Calculated properties

When Zr-site Na in orthorhombic ZrO₂ in No. 29 (μ_i = μ_i(pure element) for every species) is calculated with r2SCAN with HSE06 band edges (remark: not checked against measurements), the midgap formation energy is 7.13 eV and the energetically most favorable charge state, Fermi level halfway between VBM and CBM is -3 e.

When a N–N defect pair (Nᵢ–Nᵢ) in 4H-SiC (4H polytype, charge -2, Cs symmetry, local vibrational mode: the 3rd highest of 6 found about its light atoms, shared by the defect's N and N) is calculated with r²SCAN (remark: further local modes may be missing), the fraction of the mode's kinetic energy on one of the two N atoms of the defect is 0.44, the fraction of the mode's kinetic energy on a C atom 1.44 Å from the defect's N atom is 0.31, the fraction of the mode's kinetic energy on the other of the two defect N atoms is 0.10, the fraction of the mode's kinetic energy on a Si atom 1.68 Å from the defect's N atom is 0.06, the fraction of the mode's kinetic energy on a nearby C atom is 0.02 and the polar angle θ of the displacement relative to c (one N of the two in the defect) is 15 °.

We ran harmonic transition-state theory on rev-vdW-DF2 on the decomposition of surface-bound CO₂ to surface-bound CO and oxygen adatom on Mo(321) (remark: this method missed its lab check on barriers) and found that its log10 of the forward rate constant in s⁻¹ at 200 °C is 8.7, its log10 of the forward rate constant in s⁻¹ at 300 °C is 9.5, its log10 of the forward rate constant in s⁻¹ at 400 °C is 10.0, its log10 of the backward rate constant in site⁻¹ s⁻¹ at 300 °C and unit coverages is -2.0 and its log10 of the reactive uptake coefficient per gas-surface collision at T = 300 °C is 0.0.

When the gas-phase abstraction NbF5 + SiH3 → NbF4 + SiH3F is calculated with r2SCAN-D4//ωB97X-D3(BJ) (remark: the same calculation in ωB97M-V missed its lab check on transition metals' reaction enthalpies), the enthalpy change from reactants to products at 298 K is -71.0 kJ mol⁻¹.

When the aqueous cleavage of the Si-N bond of SiF2-NH in the ring SiF2NH(SiH2NH)2 (a cluster model of silicon nitride) by acid hydrolysis with H3O⁺ (3 further explicit waters, etchant at 1 mol/L, associative path) is calculated with LC-ωPBE-D3(BJ)/SMD//B3LYP-D4 (remark: this method missed its lab check), the G_rel of the 4th intermediate (adduct, 25 °C, separated reactants as reference) is 28.0 kJ mol⁻¹, the ΔG(INT5, adduct) at 25 °C relative to separated reactants is 14.4 kJ mol⁻¹, the Gibbs energy of the fifth transition state relative to the separated reactants (Si-O forms, 25 °C) is 26.9 kJ/mol, the G_rel of intermediate 6 (adduct, 25 °C, zero at isolated reactants) is -31.7 kJ mol⁻¹, the relative Gibbs energy of adduct IM7 at 25 °C (separated reactants = 0) is -1.7 kJ mol⁻¹ and the Gibbs energy of the seventh transition state relative to the separated reactants (Si-N breaks, 25 °C) is 22.9 kJ/mol.

We ran optB88-vdW//rev-vdW-DF2 on the surface dissociation step Al(C₂H₅)₂Cl* + * → Al(C₂H₅)₂* + Cl* on Al/Ni-terminated NiAl(110) (remark: the same calculation in rev-vdW-DF2 missed its lab check; no saddle was found on the path; the top lies below the separated reactants or products) and found that its energy of the highest point on the proposed path relative to the adsorbed reactant is 0.23 eV and its highest energy on the proposed pathway, relative to the vapour-phase reactant is -1.18 eV.

We ran transition-state theory on optB88-vdW//r2SCAN+rVV10 (no better than guessing on published processes) on the initial uptake of bis(acetylacetonato)dicarbonylruthenium after the inhibitor (dimethylamino)trimethylsilane (100 Pa; a full layer wherever it stays) on bare Ru(0001) vs. methylated a-SiO₂ as a SiOCH model (2.8 nm⁻² Si-CH₃, 1.4 nm⁻² OH) (precursor pressure of 10 Pa) (remark: r2SCAN+rVV10 missed its lab check on sticking probabilities; first steps on ideal surfaces, not a film's selectivity; one patch of a glass that a learned potential made; the slab may have a lower form; this approach missed its lab check on selectivity; uptake on Ru(0001) is rough; uptake on SiOCH is rough) and found that its log10[uptake rate on Ru(0001) / uptake rate on SiOCH] at 150 °C is 14.1.

We ran transition-state theory on HSE06-D3(BJ)//r2SCAN+rVV10 on the reaction O-H* + Hf(OtBu)4 → O-Hf(OtBu)3* + tBuOH (Hf(OtBu)4 = tetrakis(tert-butoxo)hafnium) at a full inhibitor layer of trimethoxy(propyl)silane (bound by Si(nPr)(OMe)3 + H* → SiC5H13O2* + CH4O; 2.5 per nm²) on amorphous HfO2 with 6.7 OH per nm² (1.19 nm² cell, gas at 10 Pa) (remark: not checked against measurements; crowded by its periodic images; from a constrained structure, not a true saddle; one patch of a glass that a learned potential made; with estimated vibrations) and found that its log10 of the rate constant from the adsorbed state in s⁻¹ at 250 °C is -35.0.

When an aluminum–oxygen divacancy (V_Al–V_O) in theta-Al₂O₃ in No. 12 (charge -2, spin 1/2, on the Al site with 4 O at a mean 1.77 Å and the O site with 3 Al at a mean 1.83 Å, about Cs symmetry, nucleus: Al with 4 O at 1.75 to 1.81 Å, 3.29 Å from the atom with the most spin) is calculated with DD-PBE0 on HSE06 geometries (remark: the isotropic part lacks core polarization), the isotropic hyperfine parameter a for ²⁷Al is 23.2 MHz and the ²⁷Al anisotropic hyperfine constant b (A∥ = a + 2b) is 1.39 MHz.

We ran scalar-relativistic MP2 on the O–Hg pair (neutral atoms, isolated) (lowest electronic state found, head-on collision, vs. center-of-mass energy) (remark: not checked against measurements) and found that its distance of closest approach at 1000 eV is 0.4985 angstrom and its distance of closest approach at 3000 eV is 0.336 angstrom.

We ran harmonic transition-state theory on r2SCAN+rVV10//rev-vdW-DF2 on the reaction H2O* → OH* + H* on Ru(10-11) (remark: the same calculation in rev-vdW-DF2 missed its lab check on barriers) and found that its log10 of the forward rate constant in s⁻¹ at 200 °C is 6.9, its log10 of the forward rate constant in s⁻¹ at 300 °C is 7.8, its log10 of the forward rate constant in s⁻¹ at 400 °C is 8.4, its log10 of the backward rate constant in site⁻¹ s⁻¹ at 300 °C and unit coverages is -0.4 and its log10 of the reactive uptake coefficient per gas-surface collision at T = 300 °C is -0.8.

We ran ωB97X-D3(BJ) on gaseous SnMe(NMe2)3⁺ (doublet, cation of: tris(dimethylamido)(methyl)tin) and found that its zero-point energy correction is 7.684 eV.